Computed values

With PBEsol, we obtain for rhombohedral Zr₂Zn₃Al (space group R3̄m) a formation energy of -0.40 eV/atom.